{"compound": "MnNiSb6", "space_group": "C2/m", "method": "r²SCAN", "principal EFG component Vzz at the Mn site [×10²¹ V/m²]": 1.34, "ηQ(Mn)": 0.62, "magnitude of e²qQ/h at the Mn site [MHz]": 10.7, "highest NQR transition frequency for Mn [MHz]": 3.02, "principal EFG component Vzz at the Ni site [×10²¹ V/m²]": -1.31, "ηQ(Ni)": 0.48}
{"compound": "C5H12BrNO", "space_group": "P21/m", "method": "r2SCAN+rVV10", "principal EFG component Vzz at the O site [×10²¹ V/m²]": -19.2, "ηQ(O)": 0.83, "magnitude of e²qQ/h at the O site [MHz]": 11.9, "highest NQR transition frequency for O [MHz]": 3.23, "principal EFG component Vzz at the N site [×10²¹ V/m²]": -2.65, "ηQ(N)": 0.00}
{"compound": "Bi2Pd8Te", "space_group": "C2/m", "method": "r²SCAN", "resistivity–mean free path product along the worst axis [×10⁻¹⁶ Ω m²]": 28.6}
{"compound": "Na2HPO3", "space_group": "P21/c", "method": "r²SCAN", "mean Na Bader volume [Å^3]": 8.6, "mean H Bader volume [Å^3]": 9.3, "mean P Bader volume [Å^3]": 3.6, "mean O Bader volume [Å^3]": 17.8}
{"compound": "Co2InSm6", "space_group": "Immm", "method": "r²SCAN", "orbital-resolved DOS at EF for Sm 5d (eV⁻¹ per Sm atom)": 0.67, "orbital-resolved DOS at EF for Co 3d (eV⁻¹ per Co atom)": 0.45, "orbital-resolved DOS at EF for In 5s (eV⁻¹ per In atom)": 0.040, "orbital-resolved DOS at EF for In 5p (eV⁻¹ per In atom)": 0.36}
{"compound": "GaInTe4Zn", "space_group": "I-4", "method": "HSE06", "computed minimum vertical gap between the valence and conduction bands [eV]": 1.84, "computed energy gap including spin-orbit interaction [eV]": 1.54, "computed smallest same-k valence-to-conduction gap with SOC [eV]": 1.54}
{"compound": "Ti3CrRh2", "space_group": "Cmmm", "method": "r²SCAN", "E_form [eV atom⁻¹]": -0.59}
{"compound": "CaPdAu2Ga4", "space_group": "R-3m", "method": "r²SCAN", "Fermi-level DOS including spin-orbit effects [per eV per atom]": 0.38}
{"compound": "BrCl6MoRb2", "space_group": "P1", "method": "r2SCAN+U+rVV10", "m*_DOS (electrons) [m₀]": 9.2, "NC (300 K) [cm^-3]": 7e+20, "separation between the lowest conduction band and the next one of the same spin [eV]": 0.46, "energy distance to the bottom of the conduction band of opposite spin [eV]": 1.70, "mh* [m₀]": 7.5, "density of states effective mass of holes [m₀]": 5.8}
{"compound": "I3P", "space_group": "P-31m", "method": "r2SCAN+rVV10", "E_above_hull [meV atom⁻¹]": 52, "cohesive energy Ec [eV atom⁻¹]": 1.99, "D_calc [g/cm³]": 4.85, "formation energy with SOC [eV atom⁻¹]": -0.010, "experiment": "I3P (P63): formation enthalpy = -10.9 kcal/mol (298 K, relative to white phosphorus); I3P (hexagonal, P63): density = 4.18 g/cm³ (X-ray density)"}
{"compound": "Fr4CuSi2O7", "space_group": "P-1", "method": "r²SCAN", "mean Fr Bader volume [Å^3]": 39.8, "mean Cu Bader volume [Å^3]": 14.2, "mean Si Bader volume [Å^3]": 2.9, "mean O Bader volume [Å^3]": 17.7}
{"compound": "AlCo6Ge", "space_group": "P4/mmm", "method": "r²SCAN", "g(EF) [per eV per atom]": 0.66}